Task: estimate the transition-state theory on r2SCAN+rVV10 result for ethanol adsorbed on amorphous SiO2 with 4.1×10¹⁴ OH/cm² (1.45 nm² supercell) (remark: not checked against measurements; one patch of a glass that a learned potential made; the slab has a lower form).
Answer: k_B T² d ln k_des/dT for molecular desorption at 250 °C 0.90 eV, log10 of the pre-exponential for desorption of the adsorbed molecule without reaction, in s⁻¹, at 250 °C 17.0, log10 k_des (k_des in s⁻¹) for desorption of the intact molecule at 150 °C 6.3, log10 k_des (k_des in s⁻¹) for desorption of the intact molecule at 250 °C 8.3, log10 k_des (k_des in s⁻¹) for desorption of the intact molecule at 350 °C 9.7 and log10 k_des (k_des in s⁻¹) for desorption of the intact molecule at 450 °C 10.7